1. KNaTe (space group Pnma), self-trapped electron: r2SCAN+rVV10 (remark: no self-trapped carrier was found) trapping energy 0.00 eV
2. Ag2SiSe3 (space group P2_1/c, No. 14), hole trapped by its own lattice distortion: r2SCAN meta-GGA (remark: no self-trapped carrier was found) trapping energy 0.00 eV
3. Ba2InO3F (space group P4/nmm, No. 129), hole trapped by its own lattice distortion: r2SCAN meta-GGA trapping energy 0.06 eV, level above valence band 1.05 eV, distortion energy 0.99 eV
4. TlHCO2 (space group Pnna), self-trapped hole: r2SCAN meta-GGA trapping energy 0.57 eV, level above valence band 1.88 eV, distortion energy 1.31 eV, hopping barrier 0.30 eV